atomic boron overlayer on the molybdenum (110) surface, 1.12 nm² cell by optB88-vdW//rev-vdW-DF2 (remark: lies above a mixture of thinner and denser layers in rev-vdW-DF2) => mean reaction energy per adsorbate for forming the adlayer from BH<sub>3</sub>(g) and H<sub>2</sub>(g), at 2.7 nm⁻² -1.17 eV, mean reaction energy per adsorbate for forming the adlayer from BH<sub>3</sub>(g) and H<sub>2</sub>(g), at 8.0 nm⁻² -1.26 eV, mean reaction energy per adsorbate for forming the adlayer from BH<sub>3</sub>(g) and H<sub>2</sub>(g), at 14.3 nm⁻² -1.24 eV, mean reaction energy per adsorbate for forming the adlayer from BH<sub>3</sub>(g) and H<sub>2</sub>(g), at 16.9 nm⁻² -1.21 eV